Crystal & Symmetry & System & Functional & Result \\
\hline
As1 Se1 Zr1 & P4/nmm & spin-orbit: if heavy & r2SCAN & logarithmic mean energy of the phonons that couple in r2SCAN, with any correction for spin-orbit coupling 15.4 meV; London penetration depth without defects in r2SCAN, with any correction for spin-orbit coupling 51 nm; coherence length without defects in r2SCAN, with any correction for spin-orbit coupling 367 nm; spread of the superconducting gap over the Fermi surface in r2SCAN, with any correction for spin-orbit coupling 47 %; product of λ and the phonons' mean square energy in r2SCAN, with any correction for spin-orbit coupling 173 meV² \\
RbBiTe$_{2}$ (rubidium bismuth telluride) & R$\bar{3}$m & - & AMSET without the carriers' screening of phonons (r2SCAN's bands fitted to HSE06's, with spin-orbit coupling) & share of polar phonons in the pure crystal's scattering of holes at 600 K 95 %; ratio of the best axis's peak power factor with holes at 600 K by AMSET to the worst axis's at that doping 13.2; peak power factor with holes at 600 K by AMSET along the best axis 7.8 μW/(cm K²); conductivity with 10¹⁹ holes per cm³ at 600 K by AMSET 4 S/cm; mobility with 10¹⁹ holes per cm³ at 600 K by AMSET 2 cm²/(V s) \\